Within OFR2, substitutional Zr on the Ta site in Ta2RuCo5 [Cmmm, #65] (substitution level 1/8) is found to have a near-Fermi-level density of states (DOS, window half-width ≈ 0.4 eV) of 1.079 states/eV per atom.
A neutral Hf interstitial in Hf4GeC2S [P-6m2] (32-atom cell) was studied in rMS-RPBEl, where its near-Fermi-level density of states (DOS, window half-width ≈ 0.4 eV) equals 0.342 states/eV per atom.
Mn2Al [I4/mmm] was studied in DFT (PBEsol), where its near-Fermi-level density of states (DOS, window half-width ≈ 0.4 eV) equals 0.799 states/eV per atom.
Substitutional Nb on the Hf site in Hf2Ni9As [P4/mmm, #123] (substitution level 1/8) was studied in N12, where its near-Fermi-level density of states (DOS, window half-width ≈ 0.4 eV) equals 0.449 states/eV per atom.
Within SOGGA, substitutional P on the Se site in cobalt monoselenide [R3m, #160] (substitution level 1/15) is found to have a near-Fermi-level density of states (DOS, window half-width ≈ 0.4 eV) of 0.871 states/eV per atom.
A neutral In vacancy (site 3 of 3) in MgSc4In3 [Pmma] (32-atom cell) was studied in HSE06 hybrid DFT, where its near-Fermi-level density of states (DOS, window half-width ≈ 0.4 eV) equals 0.608 states/eV per atom.
Within HSE06 hybrid DFT, a neutral Ag-on-Cu antisite in AgCu4Zn8 [C2/m, #12] (calculated in a cell of 26 atoms) is found to have a near-Fermi-level density of states (DOS, window half-width ≈ 0.4 eV) of 0.170 states/eV per atom.
A neutral Ni vacancy (site 1 of 3) in CoNi3Cu2Al6 [Amm2] (24-atom cell) was studied in r2SCAN meta-GGA, where its near-Fermi-level density of states (DOS, window half-width ≈ 0.4 eV) equals 0.378 states/eV per atom.
Within HSE12, Zn substituting for In in La6In2CO [Fm-3m] (1 in 8) is found to have a near-Fermi-level density of states (DOS, window half-width ≈ 0.4 eV) of 0.399 states/eV per atom.
Within rMS-RPBEl, a neutral Ir vacancy (13-fold site) in Ir3Ge [I4/mcm] (32-atom cell) is found to have a near-Fermi-level density of states (DOS, window half-width ≈ 0.4 eV) of 0.702 states/eV per atom.
Within r2SCAN meta-GGA, substitutional Li on the Al site in Pt3Al [I4/mcm, #140] (with 25% lithium) is found to have a near-Fermi-level density of states (DOS, window half-width ≈ 0.4 eV) of 0.639 states/eV per atom.
A neutral Mg vacancy (site 1 of 7) in Mg14NiSn [Amm2] (32-atom cell) was studied in AM05, where its near-Fermi-level density of states (DOS, window half-width ≈ 0.4 eV) equals 0.410 states/eV per atom.
Within HSE03, Ni substituting for Al (5-fold site) in Ca2MgZn4Al3 [C222] (1 in 9) is found to have a near-Fermi-level density of states (DOS, window half-width ≈ 0.4 eV) of 0.424 states/eV per atom.
Within HSE06 hybrid DFT, substitutional Zn on the In site (11-fold site) in Cu2In3 [P-3m1, #164] (substitution level 1/18) is found to have a near-Fermi-level density of states (DOS, window half-width ≈ 0.4 eV) of 0.290 states/eV per atom.
Within r2SCAN+rVV10, a neutral vanadium vacancy in SrVNiAs2 [I-4m2, #119] (calculated in a cell of 25 atoms) is found to have a near-Fermi-level density of states (DOS, window half-width ≈ 0.4 eV) of 0.490 states/eV per atom, a spin polarization ratio near the Fermi energy of 4.40 %, a total spin moment per cell of 3.582 Bohr magnetons and a maximum spin magnetic moment on a single atom of 1.179 Bohr magnetons.
Within DFT (PBEsol), La4AgAuSi4 [Cm, #8] is found to have a near-Fermi-level density of states (DOS, window half-width ≈ 0.4 eV) of 0.662 states/eV per atom and a mixing enthalpy with respect to C2/m La2AgSi2 and C2/m La2AuSi2 of 1.571 meV per atom.